Computed values

monoclinic K2Na2F5 (space group C2/m, no. 12) by r2SCAN shifted to the HSE06 gap → RI at 589 nm (57° from the c axis) 1.37, real part of the refractive index for E ∥ b at 589 nm 1.38, index of refraction at 589 nm along a principal axis tilted 29° from a 2.41
hexagonal K6HgSe4 (space group P63mc, no. 186) by r2SCAN+rVV10 shifted to the HSE06 gap → ordinary index no at 589 nm (E ⊥ c) 2.22, index of refraction for c-polarized light (589 nm) 2.24
Rb2OsBr4F2 (space group C2/m) by r2SCAN+rVV10 shifted to the HSE06 gap → index of refraction at 589 nm along a principal axis tilted 48° from a 1.74, real part of the refractive index for E ∥ b at 589 nm 1.95, RI at 589 nm (10° from the c axis) 1.97
monoclinic Sr2LaPaBi4 (space group P2/m, no. 10) by r2SCAN+rVV10 shifted to the HSE06 gap → real part of the refractive index for E ∥ b at 589 nm 3.47, index of refraction at 589 nm along a principal axis tilted 31° from a 3.13, RI at 589 nm (12° from the c axis) 3.46
orthorhombic MgMn2S4 (space group Imma, no. 74) by r2SCAN shifted to the HSE06 gap → refractive index along the a axis at 589 nm 4.31, real part of the refractive index for E ∥ b at 589 nm 3.24, index of refraction for c-polarized light (589 nm) 3.31
tetragonal Rb2PaTaO6 (space group P4mm, no. 99) by r2SCAN shifted to the HSE06 gap → ordinary index no at 589 nm (E ⊥ c) 2.02, index of refraction for c-polarized light (589 nm) 2.00
zavaritskite (bismuth oxide fluoride) (space group P4/nmm, no. 129) by r2SCAN shifted to the HSE06 gap → ordinary index no at 589 nm (E ⊥ c) 2.22, index of refraction for c-polarized light (589 nm) 2.11; vs observed: refractive index = 2.213 (zavaritskite, at 589 nm, in the basal plane), refractive index = 2.213 (zavaritskite, at 589 nm)
PaIBr3 (space group C2/m) by r2SCAN+rVV10 shifted to the HSE06 gap → refractive index at 589 nm for light polarized almost perpendicular to the bc plane 1.89, real part of the refractive index for E ∥ b at 589 nm 1.97, RI at 589 nm (4° from the c axis) 2.00
Rb3PuSb2Te6 (space group C2/m) by r2SCAN+rVV10 shifted to the HSE06 gap → refractive index n for 589 nm light polarised normal to (001) 2.93, real part of the refractive index for E ∥ b at 589 nm 3.54, refractive index along the a axis at 589 nm 3.63
Ruddlesden-Popper cesium tetrachlorocadmate by r2SCAN+rVV10 shifted to the HSE06 gap → ordinary index no at 589 nm (E ⊥ c) 1.72, index of refraction for c-polarized light (589 nm) 1.73
trigonal KBiGeTe3 (space group P3m1, no. 156) by r2SCAN shifted to the HSE06 gap+SOC → ordinary index no at 589 nm (E ⊥ c) 5.41, index of refraction for c-polarized light (589 nm) 5.59
monoclinic Am5As2O10Cl (space group C2/m, no. 12) by r2SCAN shifted to the HSE06 gap → RI at 589 nm (close to the ab-plane normal) 2.12, index of refraction at 589 nm along a principal axis tilted 5° from a 2.19, real part of the refractive index for E ∥ b at 589 nm 2.25
monoclinic Sr3CoNbO7 (space group Cm, no. 8) by r2SCAN+U shifted to the HSE06 gap → RI (589 nm, ⊥ bc plane) 2.20, real part of the refractive index for E ∥ b at 589 nm 2.28, index of refraction for c-polarized light (589 nm) 2.34
C10H8N6 (space group P21) by r2SCAN+rVV10 shifted to the HSE06 gap → index of refraction at 589 nm along a principal axis tilted 7° from a 1.61, real part of the refractive index for E ∥ b at 589 nm 2.04, RI at 589 nm (close to the ab-plane normal) 2.09
monoclinic C5H6AgNO3 (space group P21, no. 4) by r2SCAN+rVV10 shifted to the HSE06 gap → RI at 589 nm (35° from the c axis) 1.66, real part of the refractive index for E ∥ b at 589 nm 1.77, index of refraction at 589 nm along a principal axis tilted 36° from a 1.77
monoclinic AgNb3O8 (space group P21/c, no. 14) by r2SCAN shifted to the HSE06 gap → index of refraction at 589 nm along a principal axis tilted 36° from a 2.33, real part of the refractive index for E ∥ b at 589 nm 2.41, RI at 589 nm (19° from the c axis) 2.47
monoclinic Na5CoO2(CO3) (space group P2, no. 3) by r2SCAN+U shifted to the HSE06 gap → RI at 589 nm (close to the ab-plane normal) 1.70, index of refraction at 589 nm along a principal axis tilted 8° from a 1.84, real part of the refractive index for E ∥ b at 589 nm 1.92
monoclinic Tl2UI4Br2 (space group C2/m, no. 12) by r2SCAN+U shifted to the HSE06 gap → index of refraction at 589 nm along a principal axis tilted 12° from a 2.15, real part of the refractive index for E ∥ b at 589 nm 2.18, RI at 589 nm (24° from the c axis) 2.20
Ca3NiMnO6 (space group R-3c) by r2SCAN+U shifted to the HSE06 gap → ordinary index no at 589 nm (E ⊥ c) 2.11, index of refraction for c-polarized light (589 nm) 2.20
HgInAlTe2Se2 (space group P1) by r2SCAN+rVV10 shifted to the HSE06 gap → RI at 589 nm (63° from the c axis) 3.23, index of refraction at 589 nm along a principal axis tilted 21° from a 3.34, RI at 589 nm (vibration direction 20° from b) 3.39
CaAl2Te4 (space group P4/nbm) by r2SCAN+rVV10 shifted to the HSE06 gap → ordinary index no at 589 nm (E ⊥ c) 2.89, index of refraction for c-polarized light (589 nm) 3.17
CuV(PO4)2 (space group P21/m) by r2SCAN shifted to the HSE06 gap → refractive index along the a axis at 589 nm 1.95, index of refraction for c-polarized light (589 nm) 2.01, real part of the refractive index for E ∥ b at 589 nm 2.14
K2Te2O7 (space group Imma) by r2SCAN shifted to the HSE06 gap → refractive index along the a axis at 589 nm 1.94, real part of the refractive index for E ∥ b at 589 nm 1.94, index of refraction for c-polarized light (589 nm) 2.01
RbHSO4 (space group P21/c) by r2SCAN shifted to the HSE06 gap → index of refraction for c-polarized light (589 nm) 1.51, RI (589 nm, ⊥ bc plane) 1.52, real part of the refractive index for E ∥ b at 589 nm 1.53; vs observed: RbHSO4 (orthorhombic): refractive index = 1.473 (at 589 nm)
K3Ag2CeBr9 (space group P-3m1) by r2SCAN+rVV10 shifted to the HSE06 gap → ordinary index no at 589 nm (E ⊥ c) 1.53, index of refraction for c-polarized light (589 nm) 1.57
orthorhombic Pb4Ti2Ta2O13 (space group Imm2, no. 44) by r2SCAN shifted to the HSE06 gap → refractive index along the a axis at 589 nm 2.61, real part of the refractive index for E ∥ b at 589 nm 2.50, index of refraction for c-polarized light (589 nm) 2.53
PdSeBr2 (space group P-1) by r2SCAN+rVV10 shifted to the HSE06 gap → RI at 589 nm (vibration direction 34° from b) 3.61, index of refraction at 589 nm along a principal axis tilted 44° from a 3.80, index of refraction at 589 nm along a principal axis tilted 53° from a 4.57
MnIn2Zr2Se6 (space group C2/m) by r2SCAN+rVV10 shifted to the HSE06 gap → RI at 589 nm (close to the ab-plane normal) 3.29, RI at 589 nm (vibration direction 6° from b) 3.43, index of refraction at 589 nm along a principal axis tilted 6° from a 3.65
rhombohedral MgZnTeSe (space group R3m, no. 160) by r2SCAN+rVV10 shifted to the HSE06 gap → ordinary index no at 589 nm (E ⊥ c) 2.61, index of refraction for c-polarized light (589 nm) 2.52
tetragonal Cs4NpO5 (space group I4, no. 79) by r2SCAN+rVV10 shifted to the HSE06 gap → ordinary index no at 589 nm (E ⊥ c) 1.89, index of refraction for c-polarized light (589 nm) 1.80
monoclinic Hg2Ta2F11 (space group C2/c, no. 15) by r2SCAN shifted to the HSE06 gap → refractive index at 589 nm for light polarized almost perpendicular to the bc plane 1.08, real part of the refractive index for E ∥ b at 589 nm 1.67, RI at 589 nm (3° from the c axis) 1.78
CsK2CoO2 (space group I4/mmm) by r2SCAN shifted to the HSE06 gap → ordinary index no at 589 nm (E ⊥ c) 2.12, index of refraction for c-polarized light (589 nm) 1.87